DFT results

* chalcopyrite AgGaSe2 (I-42d): DFT (r2SCAN) E_form -0.5 eV per atom [lab value: formation enthalpy -239.4 kJ/mol (298 K, EMF)]
* Rb2AuCl (Cmcm), [010] axis strained by +2.4%, remaining dimensions unchanged: hybrid DFT (HSE06) lowest zone-center optical phonon frequency (negative if imaginary) 24.75 cm^-1
* Zr4Fe2Pd2Bi3Sb (C2): DFT (PBEsol) (remark: without LO-TO splitting) top zone-centre optical mode 242 cm^-1
* In2AlGaPAs3 (Cm): optPBE-vdW calculated band-gap energy 0.2 eV
* CdZnSi2SbP3 (P1), pressurized to 2 GPa: hybrid DFT (HSE06) length of lattice vector a 5.622 Å, b-axis lattice constant 5.706 Å, c 6.629 Å, density 4.323 g/cc, average nearest-neighbor distance 2.330 Å, shortest Si–neighbor distance in the first coordination shell 2.246 Å
* NaIrTe2 (P-3m1): MS2 volume 25 Å³ per atom
* trigonal AgC2N3 (P3121), +4.5% shear strain between [0001] and [11-20]: HISS calculated band-gap energy 5.0 eV
* CuF3 (C2/m): DFT (LDA) magnetic moment per atom 0.5 Bohr magnetons per atom
* Ti3Mg2 (R-3m): DFT (PBEsol) N(E) within ~0.2 eV of EF 1.286 states/eV per atom, near-EF spin polarization -1.42 %, maximum spin magnetic moment on a single atom 0.765 μ_B
* Zr3NbN4 (Pm-3m): DFT (PBEsol) calculated band-gap energy 0.0 eV
* LiZn2ScO4 (I-42m), on the lattice of LiZn2AlO4: r2SCAN+D3(BJ) ε(0) 7
* Hf4N4At3Br (Fmm2): optB88-vdW (remark: doubtful: it includes the strain energy of another functional's geometry) E_form -1.7 eV per atom